Calculations on TaMoIr6 (P4/mmm) with r²SCAN yield an ε<sub>2</sub>^inter(0.5 eV) of 24, an ε<sub>2</sub>^inter(0.75 eV) of 44, an ε<sub>2</sub>^inter(1 eV) of 47, an ε<sub>2</sub>^inter(1.25 eV) of 51, an ε<sub>2</sub>^inter(1.5 eV) of 44 and an ε<sub>2</sub>^inter(2 eV) of 41. Calculations on ZnCu (C2/m) with r²SCAN yield an ε<sub>2</sub>^inter(0.5 eV) of 39, an ε<sub>2</sub>^inter(0.75 eV) of 13, an ε<sub>2</sub>^inter(1 eV) of 5.5, an ε<sub>2</sub>^inter(1.25 eV) of 4.3, an ε<sub>2</sub>^inter(1.5 eV) of 5.8 and an ε<sub>2</sub>^inter(2 eV) of 5.5. Calculations on YMg4Pd15 (P4/mmm) with r²SCAN yield an ε<sub>2</sub>^inter(0.5 eV) of 78, an ε<sub>2</sub>^inter(0.75 eV) of 41, an ε<sub>2</sub>^inter(1 eV) of 24, an ε<sub>2</sub>^inter(1.25 eV) of 18, an ε<sub>2</sub>^inter(1.5 eV) of 16 and an ε<sub>2</sub>^inter(2 eV) of 17. Calculations on ordered Mg<sub>0.8</sub>Zn<sub>0.2</sub>In (P4/mmm) with r²SCAN yield an ε<sub>2</sub>^inter(3 eV) of 6.1 and an ε<sub>2</sub>^inter(5 eV) of 1.1.